Computed values

Compound & Space group & Case & Theory & Remark & Result \\
\hline
V$_{2}$IrB$_{2}$ & Pnnm & r2SCAN structure, axes c < a < b & LAK + Boltzmann transport with a constant mean free path & the same calculation in r2SCAN missed its lab check; a component's sign depends on the scattering that is assumed; so anisotropic that a polycrystal's value can lie far from the mean & low-field Hall coefficient R$_{0}$ for H ∥ a at T = 295 K -2.55 ×10⁻¹⁰ m³/C; ordinary Hall effect (OHE) coefficient in a weak b-axis magnetic field at 295 K (negative for electrons) 0.243 ×10⁻¹⁰ m³/C; normal Hall coefficient at 295 K in a weak magnetic field parallel to c (negative for n-type conduction) 0.184 ×10⁻¹⁰ m³/C; direction-averaged ordinary low-field Hall coefficient R$_{H}$ at 295 K (negative for electrons) -0.709 ×10⁻¹⁰ m³/C \\
the aqueous cleavage of the Si-N bond of SiH2(NH2)-NHSiH3 (a cluster model of hydrogen-rich nitride or polysilazane) by water (helped by H3PO4) & - & 3 further explicit waters, etchant at 1 mol/L, associative path & ωB97M-V/SMD//B3LYP-D4 & this method missed its lab check; in ωB97M-V/SMD it lies below a neighboring minimum, so is no barrier from that side & ΔG‡ of TS4 (H transfer) measured from the separated reactants at 25 °C -28.8 kJ/mol \\
gas-phase dissociative electron attachment e⁻ + tBu → CMe2⁻ + CH3 & - & parent molecule: tert-butyl radical & CCSD(T)//ωB97X-D3(BJ) & not checked against measurements & thermochemical reaction threshold ΔE(0 K) 3.67 eV \\
the gas-phase dissociation AlMe2(NSi2H6)⁻ → AlMe2 + NSi2H6⁻ & - & - & ωB97M-V//ωB97X-D3(BJ) & not checked against measurements & D(0 K) 2.19 eV \\
zincblende Ga$_{0.75}$Sc$_{0.25}$N with 12.5% Y cation substitution & - & stress-free, one quasi-random Ga30Sc12Y6N48 cell & DFT-r2SCAN & not checked against measurements & energy difference from the wurtzite phase, E − E$_{wurtzite}$ 76.7 meV per formula unit \\
low-cristobalite SiO$_{2}$(101) (single-silanol coverage: 4.9 nm⁻²) & - & band of the symmetric N-H stretch of NH2 bonded to Hf and N (one mode per cell) at the reacting site after the step O-HfCl3* + N2H4 → O-HfCl2(NHNH2)* + HCl (earlier: HfCl4 binds at O-H and loses Cl as HCl), 1.6 nm² cell & DFT-PBEsol & not checked against measurements; the product may have lower forms & per-cell infrared absorption intensity for light polarized normal to the surface 0.9 km/mol \\
gas-phase protolysis Rh(C2H4)2(acac) + CH3OH → Rh(C2H4)2(CH3O) + Hacac & - & Hacac: acetylacetone (enol), acac: acetylacetonate & collision-limit rate theory on r²SCAN-D4//ωB97X-D3(BJ) & the same calculation in ωB97M-V missed its lab check on rates; no saddle was found, and the real rate may be far lower & upper-bound log₁₀[k$_{∞}$(100 °C)/(cm³ molec⁻¹ s⁻¹)] -25.0; upper-bound log₁₀[k$_{∞}$(200 °C)/(cm³ molec⁻¹ s⁻¹)] -21.3; upper-bound log₁₀[k$_{∞}$(300 °C)/(cm³ molec⁻¹ s⁻¹)] -18.8; upper-bound log₁₀[k$_{∞}$(400 °C)/(cm³ molec⁻¹ s⁻¹)] -17.1 \\
a-In–Ga–Zn–O with cation ratio In:Ga:Zn = 1:3:2 & - & Ga atom (bonded to 4 O; 2.80 Å from the defect) at interstitial H (charge -1; as a hydroxyl; nearest metals Ga at 2.3 Å, Zn at 2.5 Å, Ga at 2.8 Å, Zn at 2.8 Å and Ga at 2.9 Å) & DFT-r2SCAN & such values missed their lab check; a learned potential made the glass; metals trap two of the electrons, and in HSE06 such forms are almost never as stable as charge +1; the sign means little, as η is near 1 & ⁷¹Ga quadrupole coupling C_Q (eQV_zz/h) 22.3 MHz; electric-field-gradient (EFG) asymmetry η 0.90 \\
interstitial H in amorphous In-Ga-Zn-O with an In:Ga:Zn atomic ratio of 10:1:1 & - & 177-atom sample no. 3, Fermi level at the conduction band minimum, against ½H2 & DFT-r2SCAN & a learned potential made the glass; the activation energy is too high, to judge by measurements & formation energy of the most stable site plus percolation barrier for migration, charge +1 -0.43 eV \\
electron-impact dissociative attachment of InBr$_{2}$I gas forming InBrI and Br⁻ & - & - & PBE0-D3(BJ)//ωB97X-D3(BJ) & not checked against measurements & thermochemical reaction threshold ΔE(0 K) -0.17 eV \\
a-In–Ga–Zn–O with cation ratio In:Ga:Zn = 2:1:2 & - & Zn atom (bonded to 4 O; 3.62 Å from the defect) at an O vacancy holding two H (charge 0; as two H on metals; the missing O was bonded to 3 In and 1 Ga; nearest metals Ga at 1.9 Å, In at 2.3 Å, In at 2.6 Å, In at 2.6 Å and Ga at 3.3 Å) & LAK on r²SCAN geometries & such values missed their lab check; a learned potential made the glass & C_Q(⁶⁷Zn) -27.4 MHz \\
lone Ru adatom on an Mo-doped Ru(0001) surface (1/4 of top-layer sites substituted) & - & - & transition-state theory on r²SCAN+rVV10 & not checked against measurements; the added element's arrangement is assumed & hopping rate per path in the easiest direction at 25 °C 48000 s⁻¹; hopping rate per path in the easiest direction at 100 °C 1.9e+06 s⁻¹; hopping rate per path in the easiest direction at 250 °C 1.2e+08 s⁻¹; hopping rate per path in the easiest direction at 400 °C 1.2e+09 s⁻¹ \\